Heusler Co<sub>2</sub>FeGe(110) surface (space group Fm-3m, cubic), film thickness 8.1 Å by GGA-PBE => spin polarisation near the Fermi level -22.18 %, largest spin moment on one atom 2.947 μB
Al<sub>5</sub>GaSe<sub>6</sub>, sheet by HSE03 (remark: doubtful) => electron affinity 3.59 eV
L10 FeNi(110) surface (space group P4/mmm, tetragonal), film thickness 5.3 Å by EAM (force field) => surface energy 1.70 J/m2
CHfNZr(11-20) surface (space group R3m, rhombohedral), film thickness 8.1 Å by GGA-PBEsol => work function 3.20 eV